Calculated properties

When the O atom (of those within 4 Å) whose 1s level changes most at an O vacancy (charge +2) in amorphous In-Ga-Zn-O (In:Ga:Zn = 10:1:1) is calculated with r2SCAN with half a core hole (remark: such values missed their lab check; a learned potential made the glass; some sites aren't minima in HSE06; some sites include a lasting rearrangement of the glass), the O K-edge XANES onset shift vs. the same atom without the defect (max of 33 sites) is 0.28 eV, the SD (1σ) of the shift in O K-edge XANES onset energy over 33 sites is 0.37 eV, the shift of the O K-edge absorption onset relative to the same atom without the defect, mean over the 3 sites bonded to 2 In, 1 Ga and 1 Zn is -0.21 eV, the O K-edge NEXAFS onset shift from the defect-free reference at the same atom, averaged over 6 sites with 3 In nearest neighbors is -0.29 eV, the chemical shift of the O K-edge NEXAFS onset from the same atom's defect-free value, mean across the 8 sites with 3 In and 1 Zn in the first coordination shell is -0.18 eV and the O K-edge NEXAFS onset shift from the defect-free reference at the same atom, averaged over 10 sites with 4 In nearest neighbors is -0.15 eV.
We ran LAK on r2SCAN geometries on an O atom (bonded to 3 Ga at 1.80 to 1.95 Å) in amorphous Ga-Zn oxide (Ga:Zn = 5:1) (defect-free, quenched sample 7) (remark: such values missed their lab check; a learned potential made the glass) and found that its C_Q (e²qQ/h) of ¹⁷O is 4.78 MHz.
We ran GGA-PBEsol on the band of the O-H stretch of hydrogen-bonded OH bonded to Si (one mode per cell) at the reacting site after the step O-Hf(C5H5)(OH)2* + H2O → O-Hf(OH)3* + CpH (earlier: HfCp(NMe2)3 binds at O-H and loses NMe2 as HNMe2, then H2O replaces the grafted group's NMe2 with OH, releasing HNMe2 (twice)) on OH-terminated α-cristobalite SiO2(101) with 4.9 single Si-OH groups per nm² (A_cell = 1.6 nm²) (remark: not checked against measurements; the product may have lower forms) and found that its per-cell infrared absorption intensity for light polarized normal to the surface is 520 km/mol.
We ran r²SCAN on off-center substitutional Cl on the Ir site in Ir (Fm-3m) (108 atoms in the defect-free supercell) and found that its intermediate principal value of the double-force tensor is 10.4 eV and its max. elastic dipole eigenvalue P_max is 10.4 eV.
When the ligand transfer F* + TaCl5 → Cl* + TaFCl4, which hands Cl to a top Li atom (originally bonded to 5 F) on LiF(100) (1.18 nm² cell) is calculated with RPBE//r2SCAN+rVV10 (remark: r2SCAN+rVV10 missed its lab check on barriers; a higher saddle may lie on the way; a lower path may exist; the saddle may be that of another motion), the intrinsic activation energy (relative to the adsorbed reactant) is 0.67 eV, the relative energy of the transition state, with the separated reactants as zero is 0.58 eV, the reverse barrier height referenced to the adsorbed products is 0.27 eV and the overall barrier including desorption (largest rise from any state to a later one) is 0.67 eV.
When the gas-phase reaction of the precursor Ir(hfac)(CO)2 with the co-reactant HCl, giving IrH(hfac)Cl(CO)2 by oxidative addition (hfac: hexafluoroacetylacetonate) is calculated with ωB97M-V//ωB97X-D3(BJ) (remark: this method missed its lab check on activation energies), the enthalpic barrier at 298 K from infinitely separated reactants along the singlet reaction path is 79.3 kJ/mol.
We ran PBE0-D3(BJ)//ωB97X-D3(BJ) on the gas-phase ligand exchange Nb(CH3)3Cl2 + Zn(C2H5)2 → Nb(C2H5)(CH3)2Cl2 + Zn(C2H5)(CH3) (remark: not checked against measurements) and found that its heat of reaction ΔH at 298 K is -16.4 kJ/mol.
When an N atom (bonded to 2 C and W) of intact adsorbed W(NtBu)2(NMe2)2 on pristine ruthenium (0001) substrate (at a coverage of 0.63/nm²) is calculated with r2SCAN ΔSCF on r2SCAN+rVV10 geometries (remark: its lab check passed, but had no case like this; partly dissociated, with a bond stretched by over 18%; at best metastable, as a reacted form is lower), the N 1s core-level binding energy (CLBE, Fermi-level reference, aligned to one measured peak) is 398.07 eV.
We ran r²SCAN on diffusion of interstitial potassium in zircon-type ZrSiO4 (path: the lowest for long-range travel along one line, charge +1) (remark: not checked against measurements) and found that its barrier height for migration is 0.05 eV, its ΔVm (> 0 if the migration barrier rises under compression) is 0.7 Å^3, its ∂Em/∂ε_biax in the (001) plane, tensile strain positive is -19 meV/% and its strain derivative of the migration barrier for uniaxial stress along [100] (tensile strain positive) is -9 meV/%.
When the vapor-phase elimination of atomic H from C2F5CH2OH to give CF3CF2CH2O (parent molecule: 2,2,3,3,3-pentafluoro-1-propanol) is calculated with CCSD(T)//ωB97X-D3(BJ) (remark: not checked against measurements), the bond dissociation energy at 0 K is 4.56 eV.
When a Zn atom (bonded to 4 O; 3.50 Å from the defect) at interstitial H (charge -1; as H on metal; nearest metals Zn at 1.6 Å, Zn at 1.7 Å, Zn at 2.0 Å, Zn at 2.7 Å and Zn at 3.4 Å) in amorphous Ga-Zn mixed oxide with a molar Ga-to-Zn ratio of 1:2 is calculated with r²SCAN (remark: not checked against measurements; a learned potential made the glass; usually not the lowest form at this charge; without the cell's charged background, about 0.2 eV higher per unit of positive charge; with the core hole its sign may differ), the Zn 1s BE shift (initial state only) vs. mean Zn BE of the defect-free film is 0.25 eV and the Zn 1s binding energy shift in the initial-state approximation, relative to the same atom without the defect is -0.06 eV.
We ran harmonic transition-state theory on rev-vdW-DF2 on the reaction Rh(CH2CHCHCH2)(Cp)* → Rh(Cp)* + CH2CHCHCH2* on Rh(211) precovered with 11.2 H per nm² (lateral cell area: 1.78 nm²) (remark: this method missed its lab check on clean surfaces' barriers; may be too fast, as any rise to the separated fragments isn't counted) and found that its log10(kf/s⁻¹) at 200 °C is 12.7, its log10(kf/s⁻¹) at 300 °C is 12.8, its log10(kf/s⁻¹) at 400 °C is 12.9 and its common logarithm of the reaction probability per surface collision from the gas phase at 300 °C, layer blocking not included is 0.0.
We ran RPBE//rev-vdW-DF2 on the reaction cyclo[CCCHCHCHCH]* → CCHCHCHCHC* on Mo/Si-terminated tetragonal MoSi2(110) and found that its activation energy from the adsorbed reactant is 2.21 eV.
When Ga at the As site near the In0.5Ga0.5As(110) interface with Al2O3 on top (3.1 Å into the In0.5Ga0.5As from interface 1, the upper (110) face of In0.5Ga0.5As against Al2O3, at a site bonded to 2 Ga + 2 In, Fermi level at the VBM of In0.5Ga0.5As, against α-Ga and grey As) is calculated with HSE (remark: one site in one model; a hybrid's energy for a metal is a doubtful reference; not checked against measurements), the E^f (q = +2) is 1.78 eV, the E^f (q = +1) is 1.85 eV, the E^f (q = 0) is 1.77 eV, the E^f (q = -1) is 2.67 eV and the E^f (q = -2) is 3.42 eV.
We ran r2SCAN+rVV10//rev-vdW-DF2 on the reaction Al(CH3)2Cl* → Al(CH3)2* + Cl* on Al/Ni-terminated NiAl(110) precovered with 7.5 CH3 per nm² (0.94 nm² cell) (remark: this method puts whole depositions too far uphill; an adsorbed state may be short-lived; the layer rearranges into a higher form than its reference, and a lower one may exist; the layer has a lower arrangement that the search missed) and found that its reaction energy with each species adsorbed separately is -0.04 eV.
When the reaction Zr* + F* + H2O(g) → Zr(OH)* + HF(g) at the added Zr atom (originally bonded to 6 F) on β-ZrF4(100) with one added ZrF4 unit (A = 1.54 nm² per surface cell) is calculated with r2SCAN+rVV10 (remark: not checked against measurements), the ΔE_uptake of the ligand is 0.22 eV.
When an O atom (bonded to 2 Ga and 1 Zn at 1.80 to 1.98 Å) in amorphous In-Ga-Zn-O (In:Ga:Zn = 1:4:1) (defect-free, melt-quenched sample 3) is calculated with LAK on r2SCAN geometries (remark: such values missed their lab check; a learned potential made the glass), the C_Q (e²qQ/h) of ¹⁷O is -4.64 MHz.
We ran ωB97M-V//r2SCAN+rVV10 on the reaction Sc* + 3 F* + SiBr4(g) → Sc vacancy + ScF2Br(g) + SiFBr3(g) at a top Sc atom (originally bonded to 6 F) on hexacoordinate site on the (100) face of ScF3 (A = 1.62 nm² per surface cell) (remark: r2SCAN+rVV10 missed its lab check on which materials etch; includes a rearrangement of the surface; the vacancy's form may be peculiar to r2SCAN+rVV10) and found that its ΔE_rxn per atom removed (overall reaction) is 4.13 eV.
We ran RPBE//r2SCAN+rVV10 on the removal of one surface atom as AlF3(g) on AlN(10-10) bearing one F on each top Al and one H on each top N, with 1.1 × 10¹⁴ N cm⁻² replaced by 3 F each (A = 0.93 nm² per surface cell) (remark: not checked against measurements; a rebuilt layer, which a real surface needn't reach; an upper bound) and found that its energy required for removal at the least strongly held site found, any ligands being taken from the surface is 0.83 eV.
We ran r2SCAN on r2SCAN+rVV10 geometries on an F atom (bonded to Cu of the surface; one of 2 alike) of reacted NF3 (split into NO (with O from the slab, with no bond to the surface) and 3 × F (on Cu)) on clean Cu2O(111) (at a coverage of 0.81/nm²) (remark: another termination may be more stable; the surface is metastable, as it has a lower form; includes a rearrangement of the slab; other products may be lower; less sure, as electrons probably drifted into a level that the hole pulls down) and found that its Bader charge on F in the core-hole state, including the charge of the hole is 0.00 e and its adsorbate's uptake of Bader electrons in response to core ionisation (overstates the charge transfer) is 0.36.
When Ce on Mo's site in 2H-MoSe2 (P63/mmc) is calculated with r2SCAN+rVV10 with HSE06 band edges (remark: less sure for a partly filled d or f shell; not checked against measurements), the ε(−1/0) − Ev is 0.26 eV, the Ec − ε(−1/0) is 1.13 eV, the ε(−2/−1) − Ev is 0.72 eV and the Ec − ε(−2/−1) is 0.68 eV.
We ran r²SCAN on the recoil ejection of O from the surface of fluorinated bixbyite In2O3(111), with 10.1 F per nm² (kick along the outward normal to the O atom, which has 4 O-In bonds to the surface and lies 2.36 Å below the highest atom, 1.78 nm² cell at 0 K) and found that its mean length of its O-In bonds to the surface before the kick is 2.20 Å, its q_Bader of the kicked O (before the kick) is -1.24 e and its mean Bader charge on the bonded In neighbors before the kick is 1.97 e.
We ran HSE06 ΔSCF on r2SCAN geometries on a complex of a gallium atom occupying a silicon lattice site and a carbon self-interstitial in 4H-SiC (4H polytype, charge +1, on the Si site with 4 C at 1.89 to 1.90 Å and the C site with 4 Si at 1.89 Å, atom: Ga with 5 C at 1.95 to 2.47 Å, part of the defect) (remark: such values missed their lab check, which had only other elements) and found that its Ga 2p XPS chemical shift vs. Ga on the Si site (q = -1) is 1.55 eV.
We ran r2SCAN+rVV10 on the reaction W-O + H2 → W-H + H-O of one molecule with one W-O bond in amorphous WO3 (at one 2.02 Å bond picked as typical, with the attacked W bonded to 5 O, and the leaving O to 2 W at an angle of 170° to the bond, at the transition state) (remark: a learned potential made the glass; its cells are open ones, with large voids; reducing the cations instead may be far more favourable; the attacked bond doesn't fully break) and found that its separation between the W under attack and the departing O is 2.45 Å, its separation between the W under attack and the incoming molecule's attacking H is 1.84 Å, its H(attacking)–H(transferred) distance is 1.54 Å and its d(O_leaving–H_transferred) is 1.00 Å.
When cleavage on the (100) plane of BeTe (F-43m) (cut between atomic planes 1.42 Å apart, with Be outermost on one side and Te on the other) is calculated with HSE06 on r2SCAN geometries (remark: not checked against measurements; the clean faces are a reconstruction, which may need heat to form; may depend on the slab's thickness), the Griffith work of fracture after relaxation in a 1×1 in-plane cell (both fracture surfaces together) is 3.44 J/m2.
When electron-impact cracking of W(PF3)4 gas to W(PF3)3⁺ + PF3 + 2e⁻ is calculated with PBE0-D3(BJ)//ωB97X-D3(BJ) (remark: not checked against measurements), the thermodynamic threshold (T = 0 K) is 10.04 eV.
We ran RPA@PBEsol//r2SCAN+rVV10 on the reaction 1/2 Br2(g) → Br(surface) on initially unpassivated InP(110) with bromine adsorbed to an areal density of 16.3 atoms/nm² (A = 1.47 nm² per surface cell) (remark: r2SCAN+rVV10 missed its lab check on metals; a lower structure may exist; a rebuilt layer, which a real surface needn't reach) and found that its mean ΔE_rxn from zero up to this coverage is -1.13 eV.
We ran HSE06-D3(BJ)//r2SCAN+rVV10 on the etch step (*Ge)SiBr3 + HF(g) + H2O(g) → *GeH + H2O(g) + SiBr3F(g) (HF breaking the last Si-Ge back bond, with H2O as the proton's relay) on Ge(111) with a monolayer of H (one on each outermost Ge atom) (1.25 nm² slab model) (remark: its k-points omit Γ, so the gap may be too wide; the saddle covers only a later part of the step) and found that its calculated Eg of the thin slab at the TS, surface states included is 1.54 eV.
When a wurtzite-structured Al0.67Sc0.33N(0001) thin film with ruthenium (0001) top and bottom electrodes shorted together (8 cation planes thick, ordered alloy with zigzag chains of the rarer cation, hcp Ru strained to fit the film, abrupt single-domain model, with 1/3 N added for each outermost cation at its top interface, at the top electrode) is calculated with r2SCAN+rVV10 (remark: this method missed its lab check; includes any change in the interface's bonding), the Φn(P away from electrode) − Φn(P toward electrode) is 0.11 eV and the effective screening length is 0.004 Å.
When an AP-stacked CdI2-type ZnBr2-on-SnSe2 bilayer in the AbC AcB registry (bottom-up stacking notation, uppercase anions, strained into a commensurate 1×1 cell) is calculated with r2SCAN+rVV10 (remark: not checked against measurements; rough, as the fitted sliding curve is poor), the interlayer C-mode frequency (rigid-layer approximation) is 13.7 cm^-1.
We ran ωB97M-V//ωB97X-D3(BJ) on the exchange reaction GeCl3CH2CH3(g) + Zn(C2H5)2(g) → GeCl2(CH2CH3)2(g) + Zn(C2H5)Cl(g) (remark: not checked against measurements) and found that its heat of reaction ΔH at 298 K is -102.2 kJ/mol, its reaction Gibbs energy ΔrG at 100 °C and 1 bar is -95.4 kJ/mol, its reaction Gibbs energy ΔrG at 200 °C and 1 bar is -93.5 kJ/mol, its reaction Gibbs energy ΔrG at 300 °C and 1 bar is -91.7 kJ/mol and its reaction Gibbs energy ΔrG at 400 °C and 1 bar is -89.8 kJ/mol.
We ran PBE0-D3(BJ)/SMD//B3LYP-D4 on the aqueous cleavage of the In-O bond of [In(OH)3-OSi(OH)3]⁻ (a cluster model of a silicate of In) by H2O2 (keeping its O-O bond) (explicit solvation by 3 extra H2O, etchant conc. 1 M, alternate mechanism to the lowest found, via initial addition of the new ligand to the metal) (remark: this method missed its lab check; the metal has fewer neighbors than in many solids, so may react far more easily than its film; the metal may hold too few waters; ωB97M-V's barriers on metals are below measured ones; forms with a further bridge, which can be much lower, were left out) and found that its Gibbs free energy barrier at 25 °C (largest rise from the reactants or any preceding minimum) is 34.7 kJ/mol.